An O atom (bonded to 2 In, 1 Ga and 1 Zn; 2.75 Å from the defect) at an O vacancy holding one H (charge -1; as H on metal; the missing O was bonded to 1 In, 2 Ga and 1 Zn; nearest metals Ga at 1.6 Å, Ga at 1.6 Å, Zn at 2.1 Å, In at 2.1 Å and In at 3.7 Å) in amorphous phase of In-Ga-Zn-O with 2:1:1 cation stoichiometry was studied in HSE06 on r2SCAN geometries (remark: such values missed their lab check; a learned potential made the glass; it may ionize in a larger cell; metals trap two of the electrons, and in HSE06 such forms are almost never as stable as charge +1), where its electric quadrupole coupling constant C_Q of the O-17 nucleus equals 2.55 MHz.
Within r2SCAN, an O atom (bonded to 1 Ga and 2 Zn; 2.76 Å from the defect) at an O vacancy (charge +2; the missing O was bonded to 2 In and 1 Zn; nearest metals In at 1.7 Å, In at 2.4 Å, Zn at 2.8 Å, Ga at 3.1 Å and Zn at 3.5 Å) in amorphous phase of In-Ga-Zn-O with 2:1:2 cation stoichiometry (remark: such values missed their lab check; a learned potential made the glass) is found to have an electric quadrupole coupling constant C_Q of the O-17 nucleus of 4.41 MHz and an EFG asymmetry parameter η of 0.31.
An O atom (bonded to 2 In and 2 Zn at 1.96 to 2.21 Å) in a-In-Zn-O (cation ratio In:Zn = 1:2) (no defects, quench #3) was studied in HSE06 on r2SCAN geometries (remark: such values missed their lab check; a learned potential made the glass), where its electric quadrupole coupling constant C_Q of the O-17 nucleus equals 2.10 MHz.
An O atom (neighbours Ga at 1.85 Å (which has 4 O), Ga at 1.89 Å (4 O), Ga at 1.98 Å (5 O), In at 2.49 Å (6 O); 2.43 Å from the defect) at an O vacancy (charge +2; the missing O was bonded to 1 In, 2 Ga and 1 Zn; nearest metals In at 2.0 Å, Ga at 2.3 Å, Zn at 2.4 Å, Ga at 2.4 Å and In at 2.7 Å) in amorphous phase of In-Ga-Zn-O with 1:3:2 cation stoichiometry was studied in LAK on r2SCAN geometries (remark: such values missed their lab check; a learned potential made the glass; includes a lasting rearrangement of the glass), where its electric quadrupole coupling constant C_Q of the O-17 nucleus equals 3.53 MHz and its EFG asymmetry parameter η equals 0.32.
An O atom (bonded to 1 Ga and 3 Zn at 1.88 to 2.04 Å) in a-Ga-Zn-O (cation ratio Ga:Zn = 1:2) (no defects, quench #6) was studied in r2SCAN (remark: such values missed their lab check; a learned potential made the glass), where its electric quadrupole coupling constant C_Q of the O-17 nucleus equals -2.85 MHz and its EFG asymmetry parameter η equals 0.45.
An O atom (bonded to 1 In and 3 Zn; 2.77 Å from the defect) at an O vacancy with one H 2.1 Å away (charge -1; as H on metal; the missing O was bonded to 1 In and 3 Zn; the metals nearest to the vacant site are Zn at 1.6 Å, Zn at 1.9 Å, In at 2.0 Å, Zn at 2.7 Å and Zn at 3.3 Å) in amorphous phase of In-Ga-Zn-O with 3:1:1 cation stoichiometry was studied in r2SCAN (remark: such values missed their lab check; a learned potential made the glass; it may ionize in a larger cell; metals trap two of the electrons, and in HSE06 such forms are almost never as stable as charge +1), where its electric quadrupole coupling constant C_Q of the O-17 nucleus equals 2.69 MHz and its EFG asymmetry parameter η equals 0.32.
Within HSE06 on r2SCAN geometries, an O atom (bonded to 2 In and 2 Ga; to 1 In and 2 Ga without the defect; 3.97 Å from the defect) at an O vacancy with one H 3.7 Å away (charge -1; as H on metal; the missing O was bonded to 2 In and 1 Ga; the metals nearest to the vacant site are In at 2.0 Å, In at 2.0 Å, In at 3.4 Å, In at 3.4 Å and In at 3.5 Å) in a-In-Ga-O (cation ratio In:Ga = 3:1) (remark: such values missed their lab check; a learned potential made the glass; metals trap two of the electrons, and in HSE06 such forms are almost never as stable as charge +1) is found to have an electric quadrupole coupling constant C_Q of the O-17 nucleus of 2.30 MHz.
Within LAK on r2SCAN geometries, an O atom (bonded to 4 Zn; 2.39 Å from the defect) at an O vacancy holding two H (charge 0; as two H on metals; the missing O was bonded to 1 Ga and 3 Zn; nearest metals Ga at 1.6 Å, Zn at 2.1 Å, Zn at 2.2 Å, Zn at 3.0 Å and Zn at 3.5 Å) in a-Ga-Zn-O (cation ratio Ga:Zn = 1:5) (remark: such values missed their lab check; a learned potential made the glass; includes a lasting rearrangement of the glass) is found to have an electric quadrupole coupling constant C_Q of the O-17 nucleus of -1.10 MHz.
Within HSE06 on r2SCAN geometries, an O atom (bonded to 1 In and 3 Zn at 1.93 to 2.43 Å) in a-In-Zn-O (cation ratio In:Zn = 1:5) (no defects, quench #4) (remark: such values missed their lab check; a learned potential made the glass) is found to have an electric quadrupole coupling constant C_Q of the O-17 nucleus of 2.68 MHz.
An O atom (bonded to 4 In at 2.15 to 2.39 Å) in amorphous phase of In-Ga-Zn-O with 5:1:3 cation stoichiometry (no defects, quench #5) was studied in HSE06 on r2SCAN geometries (remark: such values missed their lab check; a learned potential made the glass), where its electric quadrupole coupling constant C_Q of the O-17 nucleus equals 3.02 MHz.
An O atom (bonded to 1 Ga and 2 Zn; 2.79 Å from the defect) at an O vacancy holding one H (charge -1; as H on metal; the missing O was bonded to 2 Ga and 2 Zn; nearest metals Ga at 1.7 Å, Zn at 2.1 Å, Ga at 2.3 Å, Zn at 2.4 Å and Zn at 2.8 Å) in a-Ga-Zn-O (cation ratio Ga:Zn = 1:1) was studied in LAK on r2SCAN geometries (remark: such values missed their lab check; a learned potential made the glass; it may ionize in a larger cell; metals trap two of the electrons), where its electric quadrupole coupling constant C_Q of the O-17 nucleus equals 4.69 MHz.
Within HSE06 on r2SCAN geometries, an O atom (bonded to 3 Ga at 1.90 to 1.95 Å) in amorphous In-Ga-Zn oxide (In:Ga:Zn = 1:4:1) (defect-free, quenched sample 7) (remark: such values missed their lab check; a learned potential made the glass) is found to have an electric quadrupole coupling constant C_Q of the O-17 nucleus of 6.20 MHz.
An O atom (bonded to 1 In, 1 Ga and 2 Zn; 3.00 Å from the defect) at an O vacancy (charge 0; the missing O was bonded to 2 In and 1 Ga; nearest metals Zn at 1.5 Å, Ga at 1.8 Å, In at 2.2 Å, In at 2.4 Å and In at 3.7 Å) in amorphous phase of In-Ga-Zn-O with 1:2:1 cation stoichiometry was studied in r2SCAN (remark: such values missed their lab check; a learned potential made the glass), where its electric quadrupole coupling constant C_Q of the O-17 nucleus equals 3.14 MHz and its EFG asymmetry parameter η equals 0.19.
Within HSE06 on r2SCAN geometries, an O atom (bonded to 1 In and 3 Zn at 1.94 to 2.10 Å) in a-In-Zn-O (cation ratio In:Zn = 1:3) (no defects, quench #5) (remark: such values missed their lab check; a learned potential made the glass) is found to have an electric quadrupole coupling constant C_Q of the O-17 nucleus of 1.26 MHz.
An O atom (bonded to 4 In; 3.51 Å from the defect) at an O vacancy holding two H (charge +2; as one H on metal and a hydroxyl; the missing O was bonded to 2 In and 2 Zn; nearest metals Zn at 2.2 Å, In at 2.2 Å, Zn at 2.3 Å, In at 2.6 Å and In at 2.9 Å) in a-In-Zn-O (cation ratio In:Zn = 2:1) was studied in r2SCAN (remark: such values missed their lab check; a learned potential made the glass; includes a lasting rearrangement of the glass), where its electric quadrupole coupling constant C_Q of the O-17 nucleus equals 1.84 MHz and its EFG asymmetry parameter η equals 0.72.
Within LAK on r2SCAN geometries, an O atom (bonded to 1 In, 1 Ga and 1 Zn; 2.82 Å from the defect) at an O vacancy holding one H (charge +1; as H on metal; the missing O was bonded to 4 Zn; nearest metals Zn at 1.9 Å, Zn at 1.9 Å, Zn at 1.9 Å, Zn at 2.2 Å and Ga at 3.4 Å) in amorphous In-Ga-Zn oxide (In:Ga:Zn = 5:1:6) (remark: such values missed their lab check; a learned potential made the glass) is found to have an electric quadrupole coupling constant C_Q of the O-17 nucleus of 4.41 MHz.
An O atom (bonded to 3 Ga; 2.81 Å from the defect) at an O vacancy with one H 3.0 Å away (charge -1; as H on metal; the missing O was bonded to 3 Ga; the metals nearest to the vacant site are Ga at 1.0 Å, Ga at 1.8 Å, Ga at 2.5 Å, Ga at 3.0 Å and Ga at 3.2 Å) in Ga2O3 with an amorphous structure was studied in r2SCAN (remark: such values missed their lab check; a learned potential made the glass; metals trap two of the electrons; includes a lasting rearrangement of the glass), where its electric quadrupole coupling constant C_Q of the O-17 nucleus equals 7.06 MHz and its EFG asymmetry parameter η equals 0.49.
Within HSE06 on r2SCAN geometries, an O atom (bonded to 4 In at 2.13 to 2.32 Å) in amorphous phase of In-Ga-Zn-O with 3:2:1 cation stoichiometry (no defects, quench #8) (remark: such values missed their lab check; a learned potential made the glass) is found to have an electric quadrupole coupling constant C_Q of the O-17 nucleus of 2.67 MHz.
Within r2SCAN, an O atom (bonded to 3 In and 1 Ga; 3.05 Å from the defect) at an O vacancy holding one H (charge -1; as H on metal; the missing O was bonded to 1 In and 2 Zn; nearest metals Zn at 1.8 Å, In at 1.9 Å, Zn at 1.9 Å, In at 3.1 Å and Ga at 3.5 Å) in amorphous phase of In-Ga-Zn-O with 3:1:2 cation stoichiometry (remark: such values missed their lab check; a learned potential made the glass; it may ionize in a larger cell; metals trap two of the electrons, and in HSE06 such forms are almost never as stable as charge +1) is found to have an electric quadrupole coupling constant C_Q of the O-17 nucleus of 3.36 MHz and an EFG asymmetry parameter η of 0.51.
An O atom (bonded to 2 Ga and 1 Zn; 3.75 Å from the defect) at an O vacancy holding one H (charge +1; as H on metal; the missing O was bonded to 1 In and 2 Zn; nearest metals Zn at 1.9 Å, Zn at 1.9 Å, In at 2.8 Å, Ga at 3.2 Å and Ga at 3.4 Å) in amorphous phase of In-Ga-Zn-O with 1:1:2 cation stoichiometry was studied in LAK on r2SCAN geometries (remark: such values missed their lab check; a learned potential made the glass), where its electric quadrupole coupling constant C_Q of the O-17 nucleus equals 4.18 MHz.
Within LAK on r2SCAN geometries, an O atom (bonded to 3 In and 1 Ga; 3.61 Å from the defect) at interstitial H (charge +1; as a hydroxyl; nearest metals Ga at 2.4 Å, In at 2.6 Å, Ga at 2.9 Å, In at 2.9 Å and In at 3.1 Å) in a-In-Ga-O (cation ratio In:Ga = 2:1) (remark: such values missed their lab check; a learned potential made the glass) is found to have an electric quadrupole coupling constant C_Q of the O-17 nucleus of 2.60 MHz.
Within HSE06 on r2SCAN geometries, an O atom (bonded to 2 Ga and 1 Zn; 3.09 Å from the defect) at an O vacancy holding one H (charge +1; as H on metal; the missing O was bonded to 3 Ga; nearest metals Ga at 1.7 Å, Ga at 1.8 Å, Ga at 2.6 Å, Ga at 3.3 Å and Ga at 3.4 Å) in amorphous Ga-Zn oxide (Ga:Zn = 5:1) (remark: such values missed their lab check; a learned potential made the glass; includes a lasting rearrangement of the glass) is found to have an electric quadrupole coupling constant C_Q of the O-17 nucleus of 5.37 MHz.
An O atom (bonded to 2 In, 1 Ga and 1 Zn; 2.52 Å from the defect) at an O vacancy holding one H (charge -1; as H on metal; the missing O was bonded to 1 In, 2 Ga and 1 Zn; nearest metals Ga at 1.5 Å, Zn at 1.7 Å, In at 2.4 Å, Ga at 2.5 Å and Ga at 2.9 Å) in amorphous InGaZnO4 was studied in LAK on r2SCAN geometries (remark: such values missed their lab check; a learned potential made the glass; it may ionize in a larger cell; metals trap two of the electrons, and in HSE06 such forms are almost never as stable as charge +1; the sign means little, as η is near 1), where its electric quadrupole coupling constant C_Q of the O-17 nucleus equals -3.80 MHz.
An O atom (bonded to 2 Ga and 1 Zn; 3.40 Å from the defect) at an O vacancy (charge 0; the missing O was bonded to 3 In and 1 Ga; nearest metals In at 1.7 Å, In at 2.3 Å, Ga at 2.5 Å, Ga at 2.8 Å and In at 2.8 Å) in amorphous phase of In-Ga-Zn-O with 2:3:1 cation stoichiometry was studied in LAK on r2SCAN geometries (remark: such values missed their lab check; a learned potential made the glass), where its electric quadrupole coupling constant C_Q of the O-17 nucleus equals 5.05 MHz.
Within LAK on r2SCAN geometries, an O atom (neighbours Ga at 1.86 Å (which has 4 O), Ga at 1.90 Å (5 O), In at 2.07 Å (5 O); 3.8 Å from the defect) at an O vacancy (charge 0; the missing O was bonded to 1 In and 2 Ga; nearest metals Ga at 1.7 Å, In at 1.8 Å, Ga at 2.4 Å, Ga at 3.4 Å and Ga at 3.4 Å) in amorphous In-Ga oxide (In:Ga = 1:2) (remark: such values missed their lab check; a learned potential made the glass; it may ionize in a larger cell) is found to have an electric quadrupole coupling constant C_Q of the O-17 nucleus of 4.99 MHz and an EFG asymmetry parameter η of 0.14.
Within HSE06 on r2SCAN geometries, an O atom (bonded to 2 In, 1 Ga and 1 Zn at 1.88 to 2.38 Å) in amorphous phase of In-Ga-Zn-O with 2:1:3 cation stoichiometry (no defects, quench #7) (remark: such values missed their lab check; a learned potential made the glass) is found to have an electric quadrupole coupling constant C_Q of the O-17 nucleus of 2.41 MHz.
An O atom (bonded to 1 In, 1 Ga and 2 Zn; 3.46 Å from the defect) at an O vacancy with one H 4.0 Å away (charge -1; as H on metal; the missing O was bonded to 2 Ga and 2 Zn; the metals nearest to the vacant site are Ga at 1.3 Å, Zn at 1.8 Å, Zn at 2.0 Å, Zn at 3.1 Å and Ga at 3.6 Å) in amorphous phase of In-Ga-Zn-O with 1:3:6 cation stoichiometry was studied in HSE06 on r2SCAN geometries (remark: such values missed their lab check; a learned potential made the glass; metals trap two of the electrons, and in HSE06 such forms are almost never as stable as charge +1; includes a lasting rearrangement of the glass; the sign means little, as η is near 1), where its electric quadrupole coupling constant C_Q of the O-17 nucleus equals -1.03 MHz.
An O atom (bonded to 2 In and 1 Ga; 3.16 Å from the defect) at interstitial H (charge +1; as a hydroxyl; nearest metals Zn at 2.4 Å, Zn at 2.5 Å, In at 2.6 Å, Ga at 2.6 Å and Ga at 2.8 Å) in amorphous phase of In-Ga-Zn-O with 4:1:1 cation stoichiometry was studied in HSE06 on r2SCAN geometries (remark: such values missed their lab check; a learned potential made the glass), where its electric quadrupole coupling constant C_Q of the O-17 nucleus equals 5.36 MHz.
Within LAK on r2SCAN geometries, an O atom (bonded to 1 In and 3 Zn; 2.46 Å from the defect) at an O vacancy holding two H (charge 0; as two H on metals; the missing O was bonded to 3 In and 1 Zn; nearest metals Zn at 1.9 Å, In at 2.1 Å, In at 2.2 Å, In at 2.8 Å and In at 3.0 Å) in a-In-Zn-O (cation ratio In:Zn = 1:1) (remark: such values missed their lab check; a learned potential made the glass) is found to have an electric quadrupole coupling constant C_Q of the O-17 nucleus of 2.17 MHz.
Within r2SCAN, an O atom (bonded to 1 Ga and 3 Zn; 3.70 Å from the defect) at an O vacancy (charge 0; the missing O was bonded to 2 Ga and 1 Zn; nearest metals Ga at 1.7 Å, Zn at 1.7 Å, Ga at 2.4 Å, Ga at 3.2 Å and Ga at 3.5 Å) in a-Ga-Zn-O (cation ratio Ga:Zn = 2:1) (remark: such values missed their lab check; a learned potential made the glass) is found to have an electric quadrupole coupling constant C_Q of the O-17 nucleus of -1.91 MHz and an EFG asymmetry parameter η of 0.38.
Within HSE06 on r2SCAN geometries, an O atom (bonded to 1 In and 3 Zn; 3.77 Å from the defect) at an O vacancy holding one H (charge +1; as H on metal; the missing O was bonded to 2 In and 2 Zn; nearest metals In at 1.9 Å, Zn at 2.0 Å, Zn at 2.2 Å, In at 3.0 Å and Ga at 3.0 Å) in amorphous In-Ga-Zn oxide (In:Ga:Zn = 1:1:4) (remark: such values missed their lab check; a learned potential made the glass) is found to have an electric quadrupole coupling constant C_Q of the O-17 nucleus of 2.77 MHz.
An O atom (bonded to 3 In; 2.86 Å from the defect) at interstitial H (charge -1; as a hydroxyl; nearest metals In at 2.6 Å, In at 2.7 Å, In at 2.8 Å, In at 2.8 Å and In at 2.9 Å) in In2O3 with an amorphous structure was studied in LAK on r2SCAN geometries (remark: such values missed their lab check; a learned potential made the glass; metals trap two of the electrons, and in HSE06 such forms are almost never as stable as charge +1; includes a lasting rearrangement of the glass), where its electric quadrupole coupling constant C_Q of the O-17 nucleus equals 2.20 MHz.